* ThSb2Te (No. 63): r²SCAN+rVV10 net magnetic moment μ 0.00 μ_B/atom
* RhO2 (P42/mnm): r²SCAN net magnetic moment μ 0.23 μ_B/atom
* LaPdAl2 (Cmcm): r²SCAN net magnetic moment μ 0.00 μ_B/atom
* platinum monoboride (No. 194): r²SCAN+rVV10 net magnetic moment μ 0.00 μ_B/atom
* Sr2Ta3N6 (No. 12): GGA-PBE net magnetic moment μ 0.00 μ_B/atom
* La8In2N5 (No. 65): GGA-PBE net magnetic moment μ 0.00 μ_B/atom
* PbTe3 (No. 140): r²SCAN+rVV10 net magnetic moment μ 0.00 μ_B/atom
* Ir3Zn2B2 (No. 115): r²SCAN net magnetic moment μ 0.00 μ_B/atom
* W2P3 (No. 12): r²SCAN net magnetic moment μ 0.00 μ_B/atom
* LaRhGe (No. 62): r²SCAN net magnetic moment μ 0.00 μ_B/atom
* ThCr2Si2-type SrCo2Si2 (I4/mmm): r²SCAN net magnetic moment μ 0.00 μ_B/atom
* LuNi4Cd (No. 216): r²SCAN+rVV10 net magnetic moment μ 0.00 μ_B/atom
* LiMgCl3 (No. 156): r²SCAN+rVV10 net magnetic moment μ 0.00 μ_B/atom
* thorium ditelluride (No. 62): r²SCAN+rVV10 net magnetic moment μ 0.00 μ_B/atom
* SmRh6ZnAs3 (P-6m2): r²SCAN (remark: 4f moments left out) net magnetic moment μ 0.00 μ_B/atom
* MgNi2Sb (Fm-3m): r²SCAN+rVV10 net magnetic moment μ 0.00 μ_B/atom
* titanyl bromide (No. 44): r²SCAN+rVV10 net magnetic moment μ 0.00 μ_B/atom
* LiPt2Al (Fm-3m): GGA-PBE net magnetic moment μ 0.00 μ_B/atom
* ordered Hg0.4Cd0.6 (No. 164): r²SCAN+rVV10 net magnetic moment μ 0.00 μ_B/atom
* Zr2Tl2C (P-3m1): r²SCAN net magnetic moment μ 0.00 μ_B/atom
* Os2Be (No. 140): GGA-PBE net magnetic moment μ 0.00 μ_B/atom
* HeAl8 (Fm-3m): r²SCAN net magnetic moment μ 0.00 μ_B/atom
* barium metatantalate (No. 123): r²SCAN net magnetic moment μ 0.00 μ_B/atom
* Fe2PdCuSb2 (No. 99): r²SCAN net magnetic moment μ 0.92 μ_B/atom